{"formula": "dissociation of Ta(NH)I2* into Ta(NH)I* and I* on N-terminated ε-TaN(10-11)", "xc": "harmonic transition-state theory on r²SCAN+rVV10//rev-vdW-DF2", "remark": "the same calculation in rev-vdW-DF2 missed its lab check on barriers", "log10 of the forward rate constant in s⁻¹ (200 °C)": 9.2, "log10 of the forward rate constant in s⁻¹ (300 °C)": 9.7, "log10 of the forward rate constant in s⁻¹ (400 °C)": 10.1, "log10 of the backward rate constant in s⁻¹ (300 °C, per site at unit coverages)": 8.9}
{"formula": "one Ir atom on free-standing single-layer trigonal-prismatic (1H) MoS2 with one top-face S vacancy, at 4% biaxial tensile strain", "case": "adsorption site on approach from below", "xc": "r²SCAN+rVV10", "remark": "this method missed its lab check", "height above the sheet's mid-plane [Å]": -1.62}
{"formula": "capture of a free electron by vapor-phase BH(OH) with dissociation to BH⁻ + OH", "xc": "ωB97M-V//ωB97X-D3(BJ)", "remark": "not checked against measurements", "thermochemical threshold energy at 0 K [eV]": 5.39}
{"formula": "Si36N22C28H54 model of a-SiCN:H at 39 at% H", "case": "reaction Si-CH3 + H2O → Si-OH + CH4 of one molecule with one Si-CH3 bond, at one representative 1.87 Å Si–C bond, attacked Si coordinated by 1 H and 3 C, leaving C by 3 H and 1 Si at 105°, 113° and 114° to that bond", "xc": "r²SCAN on r²SCAN+rVV10 geometries", "remark": "not checked against measurements; the glass is a bond-switching model", "energy of the molecule beside the bond before it reacts (relative to the free gas and the empty glass) [eV]": -0.28}
{"formula": "Σ59 (553)[1-10] symmetric tilt grain boundary in rock-salt HfN", "xc": "r²SCAN + Landauer transport", "remark": "this method missed its lab check on pure metals' clean boundaries; a lower structure may exist; may depend on the cell's size; may not be converged", "specific resistance [fΩ m²]": 3.55, "mean electron reflection probability [%]": 80.7, "Landauer conductance per area [×10¹⁵ S/m²]": 0.2270}
{"formula": "bare TiN(100)", "case": "reaction Ru(EtCp)2 → C14H17Ru* + H* (by C-H scission, on the surface's metal atoms; Ru(EtCp)2 = bis(ethylcyclopentadienyl)ruthenium) at a full inhibitor layer of N,N-dimethylaniline (bound by PhNMe2 → C8H10N* + ½ H2; 2.2 per nm²), 1.78 nm² cell", "xc": "rev-vdW-DF2//r²SCAN+rVV10", "remark": "not checked against measurements; a higher saddle may lie on the way; its electronic state is in doubt", "activation barrier (from the adsorbed state) [eV]": 3.29}
{"formula": "reaction PCl2(SH)(g) + e⁻ → PCl2(g) + SH⁻(g)", "xc": "ωB97M-V//ωB97X-D3(BJ)", "remark": "not checked against measurements", "thermochemical threshold energy at 0 K [eV]": 0.40}
{"formula": "La2RhSi3", "sg": "P6/mmm", "xc": "DFT (r2SCAN)", "lattice constant a [Å]": 8.294, "lattice constant c [Å]": 4.370}
{"formula": "antipolar orthorhombic (Pbca) ZrO2 with Ba on 3.12% of the cation sites and compensating vacancies on 1.56% of the O sites", "case": "clamped to the polar phase's (001) plane at -1% biaxial strain, in its own lowest orientation, one quasi-random Zr31BaO63 cell", "xc": "DFT (r2SCAN)", "remark": "not checked against measurements", "shortest edge of the pseudocubic cell [Å]": 5.024, "middle edge of the pseudocubic cell [Å]": 5.153, "longest edge of the pseudocubic cell [Å]": 5.255}
{"formula": "H_ad–Re_Mo complex, free-standing 2H-phase MoS2 single layer", "xc": "r²SCAN+rVV10+SOC", "remark": "such values missed their lab check", "transition level above valence band (+2/+1) [eV]": -0.08, "transition level below conduction band (+2/+1) [eV]": 1.81, "transition level relative to the vacuum level (+2/+1) [eV]": -6.20, "transition level above valence band (+1/0) [eV]": 0.48, "transition level below conduction band (+1/0) [eV]": 1.25, "transition level relative to the vacuum level (+1/0) [eV]": -5.65}
{"formula": "InGaZnO4 in the amorphous phase", "case": "Zn atom (neighbours O at 1.94, 1.96 and 2.08 Å; H at 1.58 Å; nearest metal Zn at 3.02 Å; 1.58 Å from the defect) at interstitial H (charge -1; as H on metal; nearest metals Zn at 1.6 Å, Zn at 1.7 Å, Zn at 3.0 Å, Ga at 3.1 Å and Zn at 3.2 Å)", "xc": "LAK on r²SCAN geometries", "remark": "such values missed their lab check; a learned potential made the glass; usually not the lowest form at this charge", "quadrupole coupling C_Q of ⁶⁷Zn [MHz]": -19.8, "field-gradient asymmetry η": 0.60}
{"formula": "diamond cubic elemental silicon", "case": "substitutional N, total magnetization (μB): 0 for q = +1, 1 for q = 0", "xc": "DFT (r2SCAN)", "remark": "other motions may carry the capture; the carrier changes its orbital on the way; from an extrapolated curve; such barriers missed their lab check, and real ones can be far lower", "Marcus capture barrier (electron capture at charge +1) [eV]": 0.04}
{"formula": "Si2CN4", "sg": "Aea2", "case": "P on C's site", "xc": "DD-RSH-CAM", "remark": "this charge state isn't settled", "distance from the P atom to its nearest neighbour, N (charge -3) [Å]": 1.56, "displacement of the P atom from the lattice site (charge -3) [Å]": 1.18}
{"formula": "single W adatom on monolayer WSe2", "xc": "DFT (PBEsol)", "remark": "the same calculation in r2SCAN+rVV10 missed its lab check on barriers; the adatom is metastable, as it's lower once it enters or rearranges the surface", "hopping diffusion barrier in the easiest direction [eV]": 0.454}
{"formula": "hexagonal Al0.67Sc0.33N (layered, basal planes fixed flat) with 12.5% Zn cation-site occupancy and a compensating N-site vacancy fraction of 4.17%", "case": "zero stress, one Al26Sc16Zn6N46 special quasirandom structure (SQS)", "xc": "r²SCAN+rVV10", "remark": "not checked against measurements", "energy relative to the wurtzite phase [meV per formula unit]": 42.1}
{"formula": "monoclinic hafnium(IV) oxide", "case": "substitutional As impurity at the O site, O site with Hf coordination number 3 and average bond distance 2.08 Å, supercell moment 1 μB for charge +2, 0 μB for charge +1, metastable atomic arrangement for charge +1", "xc": "DD-r²SCAN", "remark": "it has rearranged away from the named sites; one charge is never the lowest (negative U); the host also self-traps holes; such values missed their lab check", "emission width at 0 K (hole capture at charge +1) [eV]": 0.50}
{"formula": "cubic Sc2O3", "sg": "Ia-3", "case": "Na migration by the interstitial mechanism, path: the lowest for long-range travel, charge +1", "xc": "DFT (PBEsol)", "remark": "not checked against measurements", "lowest principal value of the saddle's elastic dipole less the ground state's orientation average (positive if it expands the crystal) [eV]": -2.0, "middle principal value of the saddle's elastic dipole less the ground state's orientation average (positive if it expands the crystal) [eV]": 7.0, "highest principal value of the saddle's elastic dipole less the ground state's orientation average (positive if it expands the crystal) [eV]": 12.4}
{"formula": "gaseous MoH(CO)⁻", "case": "quintet, anion of: carbonylhydridomolybdenum", "xc": "ωB97M-V//ωB97X-D3(BJ)", "remark": "a ground state's spin is unsure", "electronic energy of the triplet relative to the quintet [eV]": 0.28}
{"formula": "rutile titanium(IV) oxide", "sg": "P4_2/mnm", "case": "substitutional Pd impurity at the Ti site", "xc": "DFT (r2SCAN)", "remark": "the spin is unsure; a lower state may be missing", "unpaired electrons (charge -3)": 1, "unpaired electrons (charge -4)": 0.0, "local moment on the Pd atom (charge -3, in its PAW sphere) [μB]": 0.83}
{"formula": "S impurity in a Σ3 [1-10](112) symmetric tilt boundary of FCC Cu", "case": "substitutional at Cu site, 6.39 solute atoms/nm²", "xc": "DFT (r2SCAN)", "shortest S-Cu distance [Å]": 2.42, "shortest S-S distance [Å]": 2.53, "Bader charge of the S solute [e]": -0.61, "expansion normal to the boundary, relative to the clean one [Å]": 0.31}
{"formula": "wurtzite Al0.83Sc0.17N with Ga on 8.33% of the cation sites", "case": "stress-free, one quasi-random Al36Sc8Ga4N48 cell", "xc": "DFT (PBEsol)", "remark": "the same calculation in r2SCAN+rVV10 missed its lab check", "optical permittivity perpendicular to c": 5.09, "optical permittivity along c": 5.34}
{"formula": "ordered Sc0.125Al0.875N", "sg": "Cm", "case": "O interstitial, ordered alloy, chemical potentials referenced to the elemental phases", "xc": "rev-vdW-DF2 with HSE06 band edges", "remark": "a lower state may be missing; not checked against measurements", "formation energy with Fermi level in mid gap [eV]": 0.40, "most stable charge with Fermi level in mid gap [e]": 0.00}
{"formula": "the aqueous equilibrium [Sr(OH)(H2O)7]⁺ ⇌ [Sr(OH)2(H2O)6] + H⁺", "xc": "PBE0-D3(BJ)/SMD//B3LYP-D4 with 12 explicit outer waters", "remark": "the same calculation in ωB97M-V/SMD missed its lab check; the method's mean absolute error on like measurements is 2.2 log units", "pKa at 25 °C": 10.9}
{"formula": "aqueous cleavage of the Si-C bond of Si(OH)3-CH2OH (a cluster model of a low-k film, as made or after a plasma) by water", "case": "in neat water with 3 additional explicit waters, associative route", "xc": "DLPNO-CCSD(T)/CBS//B3LYP-D4 plus ωB97M-V/SMD solvation", "remark": "this method missed its lab check; in ωB97M-V/SMD it lies below a neighboring minimum, so is no barrier from that side", "Gibbs energy of the first transition state relative to the separated reactants (Si-O forms and 2 H transfers, 25 °C) [kJ/mol]": 94.5}